* EtOH adsorbed on Ru(0001), with a quarter layer of O in hcp hollows (2×2), coverage 0.99 per nm², intact: vdW-DF2 closest bonding distance of adsorbate O to surface Ru 2.32 Å